First-principles data

zinc blende AlN with Mg on 25% of the cation sites and Ta on 12.5% of the cation sites, stress-free, one quasi-random Al30Mg12Ta6N48 cell / DFT-r2SCAN (remark: not checked against measurements) / lattice constant a 4.512 Å
oxygen vacancy in amorphous indium–zinc oxide (In:Zn atomic ratio 1:1) / DFT-r2SCAN (remark: a learned potential made the glass; not checked against measurements; the RPA puts such levels lower in energy; leaves out sites that trap nothing; some of its traps are shallow in r2SCAN, and may ionise in a larger cell) / standard deviation over sites of the transition level (+2/0) 0.33 eV / standard deviation over sites of the transition level (+2/0, after any downhill hop at each charge) 0.28 eV / standard deviation over sites of the transition level (+2/0, with both charges kept at one site) 0.26 eV
reaction Ta((CH3)3CN)(N(CH3)2)2(NH3)* → Ta((CH3)3CN)(N(CH3)2)2* + NH3* on N-terminated ε-TaN(10-11) / RPBE//rev-vdW-DF2 / activation barrier from the adsorbed reactant 0.51 eV
cubic Mo3Al [Pm-3n, #223], Mg_Al / RPBE + defect scattering theory (remark: not checked against measurements) / residual resistivity in the dilute limit 0.928 μΩ cm per at.%
atom of scandium replacing aluminum at the coincidence interface joining the (111) face of Al3Sc to the (0001) face of ruthenium, one antisite atom per 0.87 nm², matched at 3:13 surface cells, rotated by 16.1°, Ru strained by 2.7% and 2.7% / DFT-PBEsol (remark: the same calculation in r2SCAN missed its lab check; an idealized interface, with no sites tried inside the Ru; the conductor would break within itself first) / Rice-Wang change in the work of separation per antisite atom (negative if embrittling) (antisite atom on the Al3Sc fracture surface) 0.03 eV
gaseous WHF2⁺, cation of: difluorohydridotungsten / ωB97M-V//ωB97X-D3(BJ) / ground-state spin multiplicity 3
SiH3Br adsorbed on W(110) / RPBE//rev-vdW-DF2 (remark: the same calculation in rev-vdW-DF2 missed its lab check; some starts fell apart, so it may be short-lived) / adsorption energy (negative if bound) -2.08 eV / formation energy (against SiH4(g), HBr(g) and H2(g)) -2.76 eV
the reaction SiCl3N(CH3)2* → SiCl2N(CH3)2* + Cl* on Si-terminated IrSi(011) (axes b < a < c) / rev-vdW-DF2 (remark: not checked against measurements) / reaction energy (each species adsorbed separately) -1.92 eV